DFT results

With one-shot HSE06 on r2SCAN+rVV10 orbitals and geometries, we obtain for a substrate-free HfO2 film with a thickness of 5 cation layers, cut parallel to the (111) plane of the polar Pca21 crystal (top and bottom surfaces each with 4 adsorbed HF per 45 Å² cell, polar direction c) (remark: this method missed its lab check; some molecules are loosely bound and turn easily; sensitive to the arrangement of H; the k-mesh can miss a band edge) a depth of the bulk valence band maximum below the vacuum level of the positive polar face of 7.17 eV and an ionisation energy from the bulk band edge (polarisation's negative face) of 9.80 eV.

With r2SCAN+rVV10, we obtain for a free-standing ZrO2 slab (parent phase: monoclinic P21/c, orientation: (010), cation layers: 6) (-1.5% equibiaxial strain, adsorbate-free) (remark: not checked against measurements; the k-mesh can miss a band edge) a mean IE of the two faces of 8.27 eV, an EA (average of both surfaces) of 4.25 eV and a calculated energy band gap (counting any surface states) of 4.0 eV.

With HSE06 on r2SCAN+rVV10 geometries, we obtain for a free-standing (100) film of 6 cation layers cut from monoclinic (P21/c) Hf0.5Zr0.5O2 (Hf and Zr in alternate planes, with 2 × (O replaced by NH) on each face per 27 Å² cell) (remark: not checked against measurements; sensitive to the arrangement of H; the k-mesh can miss a band edge) a mean IE of the two faces of 6.38 eV, an EA (average of both surfaces) of 1.51 eV and a calculated energy band gap (counting any surface states) of 4.9 eV.